Ge1 Sc5 Se5 (C2/m) by r2SCAN => formation energy -1.79 eV/atom
PbSnTe2 (R-3m) by r2SCAN+rVV10 => formation energy -0.38 eV/atom